Calculations on the TaIrTe₄(001)/Li(110) interface with r2SCAN+rVV10 yield a work of separation W_sep of 1.05 J/m^2, a closest atomic contact across the interface of 2.58 Å and a contact potential difference V_CPD of 1.22 eV.
Calculations on the CaNb₂O₄(100)/CuAlTe₂(001) interface with r2SCAN+rVV10 yield a closest atomic contact across the interface of 2.64 Å and an interface dipole of -1.49 eV.